Calculated properties

| Compound | Symmetry | System | Theory | Remark | Result |
|---|---|---|---|---|---|
| (11-20)-oriented Fe3Ni5 surface | R3m, No. 160 | 3.7 Å film | r²SCAN | - | surface energy γ 2.3 J m⁻² |
| Cl2MnO2Sn2 | C2/m, No. 12 | freestanding sheet, 2 layers | r2SCAN+rVV10 | not the ground state | maximum site-projected spin moment 4.291 μB |